First-principles data

According to DFT-r2SCAN, SrTaAsO₆ (P312) has a frequency of the most intense Raman mode of 672 cm^-1, an area percentage of the strongest Raman peak of 52, a scattering efficiency of the most intense Raman band of 300 ×10⁻⁹ per cm per sr, a summed Raman efficiency ΣS_i (all peaks) of 570 ×10⁻⁹ per cm per sr and an average electronic contribution to the dielectric constant of 3.61.

According to r2SCAN and HSE06, AgTiTeO₆ (C2/c) has a maximum polar-mode LO frequency ω_LO of 742 cm^-1.